DFT results

* BaSrTiSnO6 in Pmm2: RPBE (remark: doubtful: it includes the strain energy of another functional's geometry) enthalpy of mixing ΔH_mix from the P4mm end members Ba2TiSnO6 and Sr2TiSnO6 4.006 meV/atom